[PBEsol] LaNi2SiGe [I4mm], (110) surface, 8.2 Å film: mean distance to the closest neighbouring atom = 2.407 Å, film thickness (nucleus to nucleus) = 6.448 Å, shortest interatomic distance = 2.224 Å
[PBEsol] BaAsBr [Cc], (010) surface, 4.9 Å slab (remark: doubtful: the cells may differ in a second way, such as a distortion that only some of them made, so their differences needn't come from the stated change): mean distance to the closest neighbouring atom = 2.943 Å, film thickness (nucleus to nucleus) = 3.982 Å, shortest interatomic distance = 2.309 Å
[PBE] Bi, thin film exposing the (11-20) face, about 14 Å thick, with arsenic in place of the outermost bismuth: mean distance to the closest neighbouring atom = 2.739 Å, distance between the outermost atomic planes = 10.35 Å, d_NN between a substituted site and the rest of the film = 2.822 Å
[PBE] FeCoB2 [P21/m], (010) surface, 7.5 Å film: mean distance to the closest neighbouring atom = 1.932 Å, film thickness (nucleus to nucleus) = 5.932 Å, shortest interatomic distance = 1.780 Å
[r2SCAN] ordered Sn0.5Si1.5Ge3Pb [P31m], (10-10) surface, 12.4 Å slab: mean distance to the closest neighbouring atom = 2.493 Å, film thickness (nucleus to nucleus) = 12.01 Å, shortest interatomic distance = 2.353 Å
[PBE] monoclinic Ni3Se4, (110) surface, 6.9 Å slab: mean distance to the closest neighbouring atom = 2.329 Å, film thickness (nucleus to nucleus) = 5.702 Å, shortest interatomic distance = 2.282 Å
[PBEsol] InAl2P2As [P3m1], (11-20) surface, 8.0 Å slab: mean distance to the closest neighbouring atom = 2.386 Å, film thickness (nucleus to nucleus) = 6.745 Å, shortest interatomic distance = 2.318 Å
[LDA] calcium germanide CaGe [Cmcm], (001) surface, 3.9 Å slab: mean distance to the closest neighbouring atom = 2.702 Å, film thickness (nucleus to nucleus) = 2.087 Å, shortest interatomic distance = 2.419 Å
[PBE+D3(BJ)] ε-InSe, atomically thin sheet, 2 ML: mean distance to the closest neighbouring atom = 2.660 Å, distance between the outermost atomic planes = 13.70 Å, avg. interlayer spacing = 8.322 Å
[PBE] dhcp Co [P63/mmc], (0001) surface, 18.2 Å film: mean distance to the closest neighbouring atom = 2.457 Å, film thickness (nucleus to nucleus) = 16.13 Å, shortest interatomic distance = 2.431 Å
[PBE+D3(BJ)] Sb2S3 [Pnma], sheet, 2 layers: mean distance to the closest neighbouring atom = 2.529 Å, distance between the outermost atomic planes = 10.46 Å, avg. interlayer spacing = 5.633 Å
[PBE] yttrium scandium indium nitride YSc2InN4 [I-4m2], (100) surface, 9.4 Å slab: mean distance to the closest neighbouring atom = 2.228 Å, film thickness (nucleus to nucleus) = 7.194 Å, shortest interatomic distance = 2.153 Å
[PBE] ordered In0.5Sc0.25Al0.25N [Cm], (010) surface, 5.2 Å slab: mean distance to the closest neighbouring atom = 1.965 Å, film thickness (nucleus to nucleus) = 3.602 Å, shortest interatomic distance = 1.822 Å
[PBEsol] Lu2PBi [R-3m], (11-20) surface, 4.0 Å film: mean distance to the closest neighbouring atom = 2.692 Å, film thickness (nucleus to nucleus) = 3.150 Å, shortest interatomic distance = 2.590 Å
[PBEsol] calcium vanadium oxide CaV2O6 [C2/m], (110) surface, 10.3 Å slab: mean distance to the closest neighbouring atom = 1.758 Å, film thickness (nucleus to nucleus) = 9.493 Å, shortest interatomic distance = 1.630 Å
[PBEsol] ordered NiGe0.5Si0.5 [P2_1], (100) surface, 4.6 Å slab: mean distance to the closest neighbouring atom = 2.331 Å, film thickness (nucleus to nucleus) = 3.204 Å, shortest interatomic distance = 2.272 Å
[PBEsol] ordered RuP0.5As0.5 [Pmn2_1], (010) surface, 11.2 Å slab: mean distance to the closest neighbouring atom = 2.381 Å, film thickness (nucleus to nucleus) = 10.49 Å, shortest interatomic distance = 2.301 Å
[PBEsol] Al2CS [R3m], (11-20) surface, 8.5 Å slab: mean distance to the closest neighbouring atom = 1.958 Å, film thickness (nucleus to nucleus) = 7.384 Å, shortest interatomic distance = 1.710 Å
[PBE] titanium oxide TiO2, thin film exposing the (100) face, about 9 Å thick, with sulfur in place of the outermost oxygen: mean distance to the closest neighbouring atom = 1.971 Å, distance between the outermost atomic planes = 10.02 Å, d_NN between a substituted site and the rest of the film = 2.310 Å
[PBEsol] In2GaAl2As5 [R3m], (11-20) surface, 4.1 Å film: mean distance to the closest neighbouring atom = 2.445 Å, film thickness (nucleus to nucleus) = 2.836 Å, shortest interatomic distance = 2.395 Å
[r2SCAN] intermetallic YPtGa [P-62m], (10-10) surface, 12.6 Å slab: mean distance to the closest neighbouring atom = 2.727 Å, film thickness (nucleus to nucleus) = 11.17 Å, shortest interatomic distance = 2.624 Å
[PBEsol] intermetallic Zr2PtNi [Amm2], (010) surface, 10.1 Å slab: mean distance to the closest neighbouring atom = 2.642 Å, film thickness (nucleus to nucleus) = 8.408 Å, shortest interatomic distance = 2.574 Å
[PBEsol] indium copper oxide InCu3O2 [R-3m], (0001) surface, 6.5 Å slab: mean distance to the closest neighbouring atom = 1.911 Å, film thickness (nucleus to nucleus) = 4.035 Å, shortest interatomic distance = 1.818 Å
[PBE+D3(BJ)] ordered Zr0.5Ti0.5Br [P3m1], atomically thin sheet, 3 ML: mean distance to the closest neighbouring atom = 2.685 Å, distance between the outermost atomic planes = 24.70 Å, avg. interlayer spacing = 9.318 Å
[PBEsol] beta-Lu2Si2O7, (110) surface, 15.9 Å slab: mean distance to the closest neighbouring atom = 1.739 Å, film thickness (nucleus to nucleus) = 14.87 Å, shortest interatomic distance = 1.627 Å
[PBE] vanadium ruthenium nitride VRuN [I-4m2], (100) surface, 4.0 Å slab: mean distance to the closest neighbouring atom = 1.976 Å, film thickness (nucleus to nucleus) = 2.569 Å, shortest interatomic distance = 1.886 Å
[PBEsol] nickel molybdenum phosphide NiMoP2 [P6_3/mmc], (11-20) surface, 5.0 Å slab: mean distance to the closest neighbouring atom = 2.249 Å, film thickness (nucleus to nucleus) = 3.486 Å, shortest interatomic distance = 2.098 Å
[PBEsol] SnGeSb2Te5 [Cm], (010) surface, 6.1 Å slab: mean distance to the closest neighbouring atom = 2.777 Å, film thickness (nucleus to nucleus) = 3.754 Å, shortest interatomic distance = 2.720 Å
[PBE] BaAu2PbO4 [C2/m], (010) surface, 3.8 Å film: mean distance to the closest neighbouring atom = 2.086 Å, film thickness (nucleus to nucleus) = 2.312 Å, shortest interatomic distance = 1.992 Å
[PBE] HfO2 [P42/nmc], (100) surface, 5.4 Å film: mean distance to the closest neighbouring atom = 2.074 Å, film thickness (nucleus to nucleus) = 3.856 Å, shortest interatomic distance = 2.048 Å
[PBEsol] hafnium palladium silicide HfPdSi [Pnma], (010) surface, 5.8 Å slab: mean distance to the closest neighbouring atom = 2.527 Å, film thickness (nucleus to nucleus) = 4.044 Å, shortest interatomic distance = 2.363 Å
[PBE] intermetallic HfRu, thin film exposing the (110) face, about 9 Å thick, with titanium in place of the outermost hafnium: mean distance to the closest neighbouring atom = 2.643 Å, distance between the outermost atomic planes = 6.568 Å, d_NN between a substituted site and the rest of the film = 2.648 Å